Calculated properties

Cd3Zn5S5Se3 in P1, neutral Se vacancy (next to 4 Zn), 32-atom cell, from the pure elements / r2SCAN / formation energy 4.08 eV